Calculated properties

Ca3YAl8 (space group P3m1), Ti substituting for Ca (next to 12 Al and 4 Ca), 1 in 9
functional: DFT-LDA
density of states N(E) averaged over approximately E<sub>F</sub> ± 0.4 eV: 0.561 states/eV per atom

TiRh5As (space group P4/mmm), neutral As vacancy, 28-atom cell
functional: r2SCAN meta-GGA
density of states N(E) averaged over approximately E<sub>F</sub> ± 0.4 eV: 0.870 states/eV per atom

V6IrGa (space group Pm-3)
functional: r2SCAN meta-GGA
density of states N(E) averaged over approximately E<sub>F</sub> ± 0.4 eV: 0.891 states/eV per atom

Rh<sub>2</sub>Cu<sub>2</sub>Zn<sub>3</sub> (space group R-3m, rhombohedral)
functional: GGA-PBEsol
density of states N(E) averaged over approximately E<sub>F</sub> ± 0.4 eV: 0.499 states/eV per atom
Hill shear modulus: 47.94 GPa
aggregate Young's modulus Y (VRH): 131.6 GPa
C<sub>11</sub>: 287.9 GPa
C<sub>12</sub>: 130.0 GPa
C<sub>13</sub>: 107.3 GPa